Computed values

We ran r²SCAN on LiCaFeAs2 (Cccm) and found that its net spin moment is 0.0 μ_B/atom.